DFT results

Within HSE, O4 Ti1 V1 (#109) is found to have a largest spin moment on one atom of 0.848 μB. the Ca1 Ir1 O4(010) surface (#14) (5.1 Å film) was studied in r2SCAN+D3(BJ)-ATM, where its largest spin moment on one atom equals 0.373 μB. Cu substituting for Mn in Ti2MnFePt2Ga2 (P-4m2) (1 in 4) was studied in r²SCAN, where its largest spin moment on one atom equals 3.693 μB. Within r²SCAN, Cl_S (site 1 of 3) in In1 La3 Ni1 S7 (#173) (1 in 14) (remark: not the ground state; doubtful: the run may have ended in a false, metastable or unconverged electronic or spin state) is found to have a largest spin moment on one atom of 1.200 μB. Co1 Cr2 Ga1 O6 (#146) was studied in optB86b-vdW+SOC, where its largest spin moment on one atom equals 2.782 μB and its largest orbital moment on one atom, in size equals 0.030 μB. Au1 Co1 F6 (#2) was studied in rev-vdW-DF2, where its largest spin moment on one atom equals 2.950 μB. Within r²SCAN, Mo_V in Ca1 Na1 O4 V1 (#63) (1 in 4) (remark: doubtful) is found to have a largest spin moment on one atom of 0.491 μB. Cu1 Ga1 In1 O4 (#8) was studied in HSE, where its largest spin moment on one atom equals 0.769 μB. VGe3O8 (Immm) was studied in GGA-PBEsol, where its largest spin moment on one atom equals 0.962 μB, its median energy of the optical transitions equals 5.049 eV and its energy of mixing from GeO2 and VO2 in the P42/mnm structure equals 15.78 meV/atom. Within sX-LDA, a sheet of NpOI (P4/nmm) (1 layer) is found to have a largest spin moment on one atom of 3.990 μB. Within r2SCAN+D3(BJ), Bi_Ge in perovskite zinc metagermanate (#62) (1 in 8) is found to have a largest spin moment on one atom of 0.149 μB. The (11-20) surface of YIr2O6 (P-31m) (10.4 Å film) was studied in GGA-PBEsol (remark: not the ground state; doubtful: the cells may differ in a second way, such as a distortion that only some of them made, so their differences needn't come from the stated change), where its largest spin moment on one atom equals 0.000 μB. BaRuSbO6 (P312) was studied in r²SCAN, where its largest spin moment on one atom equals 2.048 μB. Within vdW-DF-C09, potassium hexafluoroosmate(V) (#148) is found to have a largest spin moment on one atom of 1.959 μB. Cl6 K2 Na1 U1 (#225) was studied in HSE, where its largest spin moment on one atom equals 2.912 μB. Within r2SCAN+rVV10, Br6 Mn1 Na2 Pb1 (#146) is found to have a largest spin moment on one atom of 4.611 μB.